## amorphous InGaZnO4, In atom (bonded to 6 O at 2.04 to 2.44 Å), quenched sample no. 7, free of defects
DFT-r2SCAN results
remark: such values missed their lab check, which had only other elements; a learned potential made the glass
quadrupole coupling constant C_Q of ¹¹⁵In: 201 MHz
electric field gradient asymmetry parameter: 0.18